Computed values

crystal & functional & remark & result \\
\hline
WF6 + Si → WF5 + SiF reaction with all species adsorbed on W(110) & rev-vdW-DF2 & - & transition-state W–F bond length for the bond being broken 2.07 angstrom; F-Si separation at the saddle point for the nascent bond 1.99 angstrom; rigid-slab imaginary frequency at the first-order saddle point, given as a positive number 119 1/cm; net adsorbate charge at the transition state from Bader analysis -0.97 e; zero-point vibrational energy correction to the forward reaction barrier -0.03 eV \\
WF6_ads → WF5_ads + F_ads on silicon-terminated tetragonal WSi2(112) & rev-vdW-DF2 & the saddle is mainly another motion than the bond's breaking & transition-state W–F bond length for the bond being broken 2.27 angstrom; rigid-slab imaginary frequency at the first-order saddle point, given as a positive number 26 1/cm; net adsorbate charge at the transition state from Bader analysis -1.42 e; zero-point vibrational energy correction to the forward reaction barrier 0.02 eV \\